DFT results

At the rev-vdW-DF2 level, solid Ru(C5HF6O2)3 (P21/c molecular solid, 4 f.u. in each primitive cell, hypothetical packing borrowed from the analogous chromium compound) shows a mean Ru-O bond length of 1.995 Å, a shortest intermolecular F-C contact of 2.92 Å, a shortest intermolecular F-F contact of 2.69 Å, a shortest intermolecular O-H contact of 2.60 Å and a shortest intermolecular Ru-F contact of 3.96 Å.